We ran ωB97M-V//ωB97X-D3(BJ) on the gas-phase dissociation IrCp(CO)(OH2)⁺ → IrCp(CO) + H2O⁺ (remark: not checked against measurements; a ground state's spin is unsure) and found that its dissociation energy at 0 K is 7.16 eV.
When dissolved Au in TaC (Fm-3m) (rich limits set by the pure elements or spontaneous vacancies, ignoring other compounds) is calculated with PBEsol on r2SCAN geometries (remark: not checked against measurements), the activation energy for interstitial diffusion at equilibrium under Ta-rich conditions, referenced to the most stable site is 8.86 eV and the activation energy for interstitial diffusion at equilibrium under C-rich conditions, referenced to the most stable site is 8.43 eV.